| formula | space group | system | functional | result | experiment |
|---|---|---|---|---|---|
| Ta-Ru-Co compound TaRuCo2 | P4/mmm | uniaxially strained by +2.4% along [100] | DFT (LDA) | V/N 12.3 Å³ per atom | - |
| C8H6ClN | P-1 | - | r2SCANh | computed VBM–CBM gap 4.52 eV | - |
| zinc nitride (Zn4N) | Pm-3m | - | DFT-PBEsol | V/N 13.8 Å³ per atom | - |
| L12 Fe3Ge | - | - | PBEsol+SOC | magnetic moment per atom 1.56 μB per atom | saturation moment per atom 1.65 μB (cubic L1_2 (ε1), 0 K) |
| yttrium zinc tin oxide (Y2ZnSnO6) | C2/m | in the Y2ZnPtO6 lattice | DFT (r2SCAN) | electron effective mass 0.45 m₀ | - |
| Ti-Ru-Al compound TiRu3Al5 | Imm2 | P = 7.5 GPa | DFT (r2SCAN) | longest Ti–X distance (X = first-shell neighbor) 2.932 Å; relative volume change -4.827 % | - |
| sodium fluoride (NaF5) | I41/amd | - | optB88-vdW | hole conductivity effective mass (directional harmonic mean) 0.673 m₀ | - |
| Li2MnSiSe4 | I-42m | - | PBEsol+DMFT | maximum long-time d-shell magnetic moment in the paramagnetic phase 4.829 Bohr magnetons; maximum short-time (τ = 0) d-shell moment 4.847 Bohr magnetons | - |